Calculated properties

Mn diffusion along the (11-21)[1-100] symmetric tilt grain boundary in hcp Ru was studied in PBEsol (remark: the same calculation in r2SCAN missed its lab check), where its ΔE for moving the solute from its most stable bulk Ru site to the segregation site (negative = downhill) equals -0.24 eV.